DFT results

| Compound | Space group | Theory | Vibrational Helmholtz energy A_vib at 50 K [meV/atom] | Vibrational Helmholtz energy A_vib at 100 K [meV/atom] | Vibrational Helmholtz energy A_vib at 200 K [meV/atom] | Vibrational Helmholtz energy A_vib at 298 K [meV/atom] | Vibrational Helmholtz energy A_vib at 600 K [meV/atom] | Vibrational Helmholtz energy A_vib at 1000 K [meV/atom] |
|---|---|---|---|---|---|---|---|---|
| LiSrN | P42/mmc | r²SCAN | 54 | 52 | 40 | 20 | -80 | -269 |